DFT results

Q: What does r²SCAN molecular dynamics give for the recoil ejection of SiCl from the surface of Si(100)-(2×1), with one Cl on each dimer atom (kick 50° from the outward normal at a random open azimuth to the group SiCl as a whole, which has 3 Si-Si bonds to the surface and whose Si lies 1.94 Å below the highest atom, 1.18 nm² cell at 0 K) (remark: not checked against measurements; may be off, as the trajectory didn't conserve energy well)?
A: The outward E_kin of SiCl₂ after escape (estimate for 8.587 eV recoil) is 0.01 eV.